Calculated properties

formula, symmetry, theory, volume [Å³ per atom]
ThPd₂Ge₂, I4/mmm, DFT-r2SCAN, 18.9
LiCaSb, Pnma, optB86b-vdW, 24.0
CaPO₃F, P-3m1, DFT-r2SCAN, 14.4
LuTaN2, R3m, DFT-r2SCAN, 11.7
Li2MgGeS4, Pmn21, DFT-r2SCAN, 20.8
K₅V₃F₂₀, C2/m, r2SCAN+rVV10, 14.7
AgBiHgI₆, P312, r2SCAN+rVV10, 37.2
Mg₇HgTa₄O₁₈, P3, r2SCAN+rVV10, 11.0